First-principles data

HSE03 predicts that Ni2Pt2Si3Ti (space group P2) (remark: doubtful: it includes the strain energy of another functional's geometry) has an energy of mixing from Ni4TiSi3 and Pt4TiSi3 in the Cmm2 structure of 24.30 meV/atom.